Within DFT (r2SCAN), SnCa<sub>2</sub>N [Cmcm, No. 63] is found to have a V/N of 21.7 A^3/atom.
Within rev-vdW-DF2, Sc<sub>3</sub>N<sub>2</sub> [P-3m1, No. 164] is found to have a V/N of 14.0 A^3/atom.
Within DFT (r2SCAN), AlW<sub>3</sub>Zr<sub>2</sub> [P6<sub>3</sub>/mmc, No. 194] is found to have a V/N of 18.1 A^3/atom.
IrOsEr<sub>2</sub> [P4/mmm, No. 123] was studied in DFT (r2SCAN), where its V/N equals 19.0 A^3/atom.
Within DFT (r2SCAN), Ga<sub>3</sub>Y [Pm-3m, No. 221] is found to have a V/N of 19.1 A^3/atom.
Within DFT (r2SCAN), ZrGe2N4 [P-3m1] is found to have a V/N of 12.2 A^3/atom.
Ni3InSn [R-3m] was studied in DFT (r2SCAN), where its V/N equals 15.3 A^3/atom.
Within DFT (r2SCAN), PdSn4O10 [Pmn21] is found to have a V/N of 11.8 A^3/atom.
AlCo<sub>4</sub>Fe<sub>5</sub> [P4/mmm, No. 123] was studied in DFT (r2SCAN), where its V/N equals 11.5 A^3/atom.
TaIrCa<sub>2</sub>O<sub>6</sub> [P2<sub>1</sub>/c, No. 14] was studied in DFT (PBEsol), where its V/N equals 11.7 A^3/atom.
Nb<sub>3</sub>N<sub>2</sub> [Immm, No. 71] was studied in r2SCAN+rVV10, where its V/N equals 12.3 A^3/atom.
W2C [Pbcn] was studied in DFT (r2SCAN), where its V/N equals 12.4 A^3/atom.
Within DFT (r2SCAN), OsTa<sub>4</sub>C<sub>3</sub> [P6<sub>3</sub>/mmc, No. 194] is found to have a V/N of 12.5 A^3/atom.
Within DFT (r2SCAN), Fe<sub>6</sub>P<sub>2</sub>H [Fm-3m, No. 225] is found to have a V/N of 10.8 A^3/atom.
InAl3N4 [I-42m] was studied in r2SCAN+rVV10, where its V/N equals 11.5 A^3/atom.
CaCdHf2O6 [Pmc21] was studied in DFT (r2SCAN), where its V/N equals 12.6 A^3/atom.
B4C [P-1] was studied in r2SCAN+rVV10, where its V/N equals 7.2 A^3/atom.
Within DFT (r2SCAN), Zn<sub>7</sub>Be<sub>5</sub>P<sub>8</sub> [P-4m2, No. 115] is found to have a V/N of 16.1 A^3/atom.
Within DFT (r2SCAN), CoTiB<sub>3</sub> [Cmcm, No. 63] is found to have a V/N of 8.2 A^3/atom.
Within DFT (r2SCAN), ScZr5Al2 [P4/mmm] is found to have a V/N of 21.0 A^3/atom.
Hf<sub>2</sub>ScBiO<sub>8</sub> [P2, No. 3] was studied in DFT (PBEsol), where its V/N equals 12.3 A^3/atom.
OsReZr<sub>3</sub>Si<sub>2</sub> [I4<sub>1</sub>md, No. 109] was studied in DFT (r2SCAN), where its V/N equals 17.1 A^3/atom.
Ni<sub>3</sub>CoSi<sub>8</sub> [Pm-3m, No. 221] was studied in DFT (r2SCAN), where its V/N equals 12.8 A^3/atom.